Task: estimate the SOGGA result for CuPdAs (space group F-43m) (remark: without LO-TO splitting).
Answer: highest zone-center phonon 216 cm⁻¹

Task: estimate the DFT-r2SCAN result for CuAl2-type In2Cu (strained +1.5% in shear between [001] and [100]).
Answer: density of states within about 0.2 eV of the Fermi level 0.366 states/eV per atom, energy relative to the unstrained cell 0.150 meV/atom and shear stress 0.233 GPa

Q: What does r2SCAN+D3(BJ) give for ordered HgBr1.5I0.5 (space group Cm) (external pressure of 0.5 GPa) (remark: without LO-TO splitting)?
A: The highest zone-center phonon is 233 cm⁻¹.

Q: What does DFT-r2SCAN give for NaScTi2O6 (space group R3)?
A: The static dielectric constant is 31.